Computed values

In<sub>3</sub>Sn<sub>2</sub> intermetallic (P-3m1, No. 164); LDA; bulk modulus: 48 GPa
WNbZrSnS<sub>8</sub> (P-1, No. 2); HSE; bulk modulus: 38 GPa
TaSiGe (P4/nmm, No. 129); PET-OMAD-S (machine-learned potential); bulk modulus: 159 GPa
MgNb2O6 (Amm2); MACE-MPA-0 (machine-learned potential); bulk modulus: 46 GPa